Calculated properties

Compound & System & Functional & Remark & Result \\
\hline
interstitial H near the interface of pseudomorphic In0.5Ga0.5P on GaAs(001) & 4.2 Å into the GaAs from interface 1, bonded to 1 As + 1 Ga at charge +1, bonded to 1 Ga at charge -1 & HSE & one site in one model; a metastable level; this method missed its lab check & E$_t$ − E$_v$ (+1/0), GaAs 1.22 eV; conduction band minimum of GaAs minus the (+1/0) charge transition level 0.03 eV; E$_t$ − E$_v$ (+1/0), In$_{0.5}$Ga$_{0.5}$P 1.57 eV; conduction band minimum of In$_{0.5}$Ga$_{0.5}$P minus the (+1/0) charge transition level 0.19 eV; E$_t$ − E$_v$ (0/-1), GaAs 0.41 eV; conduction band minimum of GaAs minus the (0/-1) charge transition level 0.84 eV \\
a-Ga-Zn-O (cation ratio Ga:Zn = 1:2) & O atom (bonded to 4 Zn; 3.22 Å from the defect) at an O vacancy holding one H (charge +1; as H on metal; the missing O was bonded to 1 Ga and 3 Zn; nearest metals Zn at 1.8 Å, Zn at 1.9 Å, Zn at 2.8 Å, Ga at 3.0 Å and Zn at 3.2 Å) & HSE06 on r²SCAN geometries & such values missed their lab check; a learned potential made the glass; includes a lasting rearrangement of the glass & ¹⁷O NMR quadrupolar coupling parameter C_Q 2.84 MHz \\